Simulation summary

## Mo-Ag compound Mo₄Ag (I4/m)
r²SCAN results
phonon-limited in-plane resistivity ρ_ab at 300 K: 55.85 uOhm cm
phonon resistivity ρ_ph parallel to c at T = 300 K: 42.05 uOhm cm
e-ph coupling constant: 1.060
conduction-electron mean free path at 300 K: 2.492 nm

## Ag-Zr compound AgZr (P3̄m1)
GGA-PBEsol results
phonon-limited in-plane resistivity ρ_ab at 300 K: 46.92 uOhm cm
phonon resistivity ρ_ph parallel to c at T = 300 K: 58.99 uOhm cm
e-ph coupling constant: 1.038
conduction-electron mean free path at 300 K: 3.365 nm

## Ta-Ga-Al compound TaGa₂Al (I4/mmm)
r²SCAN results
remark: doubtful
phonon-limited in-plane resistivity ρ_ab at 300 K: 52.55 uOhm cm
phonon resistivity ρ_ph parallel to c at T = 300 K: 19.51 uOhm cm
e-ph coupling constant: 0.133
conduction-electron mean free path at 300 K: 16.17 nm

## Zr-Zn-Ga compound Zr₄ZnGa (I422)
GGA-PBEsol results
phonon-limited in-plane resistivity ρ_ab at 300 K: 79.09 uOhm cm
phonon resistivity ρ_ph parallel to c at T = 300 K: 29.68 uOhm cm
e-ph coupling constant: 0.386
conduction-electron mean free path at 300 K: 3.792 nm

## Y-Cu-Zn compound YCu₂Zn₃ (P6/mmm)
r²SCAN results
phonon-limited in-plane resistivity ρ_ab at 300 K: 16.46 uOhm cm
phonon resistivity ρ_ph parallel to c at T = 300 K: 11.64 uOhm cm
e-ph coupling constant: 0.399
conduction-electron mean free path at 300 K: 8.042 nm

## Sc-Pd-In compound ScPd₂In₂ (P3̄m1)
r²SCAN results
phonon-limited in-plane resistivity ρ_ab at 300 K: 13.71 uOhm cm
phonon resistivity ρ_ph parallel to c at T = 300 K: 6.257 uOhm cm
e-ph coupling constant: 0.194
conduction-electron mean free path at 300 K: 17.73 nm

## Ti-Hf-Au compound TiHfAu (P4/nmm)
r²SCAN results
phonon-limited in-plane resistivity ρ_ab at 300 K: 63.35 uOhm cm
phonon resistivity ρ_ph parallel to c at T = 300 K: 140.5 uOhm cm
e-ph coupling constant: 0.976
conduction-electron mean free path at 300 K: 2.022 nm

## Ni₆SnAs (nickel tin arsenide) (P4/mmm)
r²SCAN results
phonon-limited in-plane resistivity ρ_ab at 300 K: 28.23 uOhm cm
phonon resistivity ρ_ph parallel to c at T = 300 K: 42.99 uOhm cm
e-ph coupling constant: 0.228
conduction-electron mean free path at 300 K: 5.927 nm

## Sc-Pd-Ni compound Sc₃PdNi₂ (P4/mmm)
r²SCAN results
phonon-limited in-plane resistivity ρ_ab at 300 K: 10.51 uOhm cm
phonon resistivity ρ_ph parallel to c at T = 300 K: 10.86 uOhm cm
e-ph coupling constant: 0.303
conduction-electron mean free path at 300 K: 8.186 nm

## Ta-Ru compound Ta₂Ru (P4/mmm)
r²SCAN results
phonon-limited in-plane resistivity ρ_ab at 300 K: 41.21 uOhm cm
phonon resistivity ρ_ph parallel to c at T = 300 K: 89.81 uOhm cm
e-ph coupling constant: 0.708
conduction-electron mean free path at 300 K: 3.490 nm

## Sc-Ti-Ir compound ScTiIr (P6̄2m)
r²SCAN results
remark: doubtful
phonon-limited in-plane resistivity ρ_ab at 300 K: 279.4 uOhm cm
phonon resistivity ρ_ph parallel to c at T = 300 K: 109.7 uOhm cm
e-ph coupling constant: 1.015
conduction-electron mean free path at 300 K: 1.204 nm

## SrCoSi6 (P4/mmm)
r²SCAN results
phonon-limited in-plane resistivity ρ_ab at 300 K: 20.85 uOhm cm
phonon resistivity ρ_ph parallel to c at T = 300 K: 113.5 uOhm cm
e-ph coupling constant: 0.579
conduction-electron mean free path at 300 K: 7.797 nm

## Ag-Ni-Al compound Ag₂NiAl₃ (P4/mmm), using the Rh₂NiAl₃ cell parameters
r²SCAN results
phonon-limited in-plane resistivity ρ_ab at 300 K: 5.103 uOhm cm
phonon resistivity ρ_ph parallel to c at T = 300 K: 5.720 uOhm cm
e-ph coupling constant: 0.213
conduction-electron mean free path at 300 K: 30.22 nm

## Ru-Cu-Al compound Ru₃Cu₂Al₅ (P4/mmm)
r²SCAN results
phonon-limited in-plane resistivity ρ_ab at 300 K: 9.663 uOhm cm
phonon resistivity ρ_ph parallel to c at T = 300 K: 23.79 uOhm cm
e-ph coupling constant: 0.322
conduction-electron mean free path at 300 K: 10.03 nm

## TaTiSi (tantalum titanium silicide) (P6̄2m), using the ZrTiSi cell parameters
GGA-PBEsol results
remark: doubtful
phonon-limited in-plane resistivity ρ_ab at 300 K: 140.4 uOhm cm
phonon resistivity ρ_ph parallel to c at T = 300 K: 176.1 uOhm cm
e-ph coupling constant: 0.453
conduction-electron mean free path at 300 K: 2.160 nm

## Nb₄ZnSnC₂ (niobium zinc tin carbide) (P6̄m2)
r²SCAN results
phonon-limited in-plane resistivity ρ_ab at 300 K: 41.08 uOhm cm
phonon resistivity ρ_ph parallel to c at T = 300 K: 70.18 uOhm cm
e-ph coupling constant: 0.645
conduction-electron mean free path at 300 K: 3.388 nm